{"formula": "YScSe2", "sg": "R-3m", "xc": "anisotropic Eliashberg theory in PBEsol", "superconducting temperature by anisotropic Eliashberg theory [K]": 6.5}
{"formula": "rhenium aluminum silicide (Re₂AlSi₂)", "sg": "I4/mmm, #139", "xc": "PBE", "density [g/cm³]": 11.13, "energy above competing phases [meV/atom]": 32, "cohesive energy [eV/atom]": 6.02, "states at Fermi level [per eV per atom]": 0.59}